First-principles data

formula; symmetry; case; expt.; theory; calculated band gap [eV]
Cd2BiSbO6; R-3; -; -; HLE17; 2.77
Ga4Au3NiCa2; P-4m2; +3.6% equibiaxial strain in (100); -; TASK; 0.00
InGaPAs; Pmm2; at 1 GPa; -; GLLB-SC; 0.95
Zn2Ni4Ti3Hf3; I4mm; 78% unlike-species pairs, I4mm ordering; -; PBEsol; 0.00
NiRh2Ru7; P3m1; (0001)-plane biaxial strain: -4.5%, cell clamped out of plane; -; HISS; 0.00
zinc-blende BeS; -; (001)-plane biaxial strain: +2%, cell clamped out of plane; unstrained BeS (F-43m): band gap 5.5 eV; HSE06; 3.99
Al5PtMoNb; Pmm2; -; -; r²SCAN+SOC; 0.00
Al4Ni2PtIr; I4mm; -; -; HSE12s+SOC; 0.00
InGa2B2Bi5; R3m; +2.4% biaxial strain in the (0001) plane; -; vdW-DF; 0.00
CdMgS2; Pmc2_1; -; -; sX-LDA; 2.74
ZnCd3SeTe3; P3m1; -; -; r2SCAN; 0.87
C6H9N3S2; P21; -2.4% biaxial strain in the (001) plane; -; LDA; 1.85
W3Nb2; R-3m; -; -; PBEsol+DMFT; 0.00
Pb3SnZn2Rh8Fe2; I4/mmm; -1.6% axial strain in the [001] direction; -; HSE06; 0.00
BiN2F5; Immm; +1.5% biaxial strain in the (100) plane; -; rev-vdW-DF2; 2.12
Ti4C3O; R-3m; -; -; BEEF-vdW; 0.00